Computed values

We ran DFT-LDA on rock salt TiN ((111) in-plane biaxial strain of +2%, no out-of-plane cell relaxation) (remark: without LO-TO splitting) and found that its maximum zone-center phonon frequency (no LO-TO splitting) is 513 1/cm.
When LiBaGaSb2 (No. 119) is calculated with DFT (PBEsol), the elastic stiffness c44 is 15.50 GPa, the Poisson's ratio (Voigt–Reuss–Hill average) is 0.305, the isotropic aggregate VP is 3.364 km s⁻¹, the vt (polycrystal) is 1.781 km s⁻¹ and the θD from the mean sound velocity is 197.4 K.